Computed values

Crystal	Case	Method	Remark	Result
a-Al2O3 with an OH site density of 7.2 sites/nm²	reaction [C6H5N]H* + Ru(EtCp)2 → [C6H5N]Ru(EtCp)* + EtCpH (Ru(EtCp)2 = bis(ethylcyclopentadienyl)ruthenium) at a full inhibitor layer of aniline (bound by aniline + OH* → C6H6N* + H2O; 4.5 per nm²), less one molecule per cell,, supercell area of 1.11 nm²	optB88-vdW//r2SCAN+rVV10	not checked against measurements; a higher saddle may lie on the way; crowded by its periodic images; one patch of a glass that a learned potential made; the slab has a lower form	activation energy from the adsorbed state 3.81 eV
a-SiO2 with an OH site density of 4.1 sites/nm²	reaction O-H* + Ru(PhEt)(Et-chd) → O-Ru(PhEt)(Et-chd·H)* (Ru(PhEt)(Et-chd) = (1-ethyl-1,4-cyclohexadiene)(ethylbenzene)ruthenium) at a full inhibitor layer of (dimethylamino)trimethylsilane (bound by SiMe3(NMe2) + H* → SiC3H9* + C2H7N; 2.8 per nm²), supercell area of 1.45 nm²	HSE06-D3(BJ)//r2SCAN+rVV10	not checked against measurements; a higher saddle may lie on the way; a spectator ligand has slipped on or left its metal; an unconfirmed saddle; crowded by its periodic images; one patch of a glass that a learned potential made; the slab has a lower form	activation energy from the adsorbed state 3.83 eV
Pt(111) with a terrace Br density of 0.9 per nm²	etch step *PtBr + *Br → PtBr2(g) (the Pt is an adatom, and takes Br from the terrace), cell area 1.07 nm²	rev-vdW-DF2//r2SCAN+rVV10	not checked against measurements; a higher saddle may lie on the way; its electronic state is in doubt	reaction barrier 0.14 eV; transition-state energy relative to the adsorbed products 0.35 eV
amorphous SiBCN with 8 at.% H (Si28B24N54C8H10 model)	reaction Si-C + NH3 → Si-NH2 + H-C of one molecule with one Si-C bond, for the bond with the lowest-energy transition state found	r2SCAN on r2SCAN+rVV10 geometries	barely checked against measurements; the glass is a bond-switching model; this glass's gap and easiest reactions may be those of defects; probably about 0.2 eV too low, to judge by coupled cluster on molecules; the attacked bond doesn't fully break	activation energy E_a from the lowest-energy pre-reaction state at the bond 1.41 eV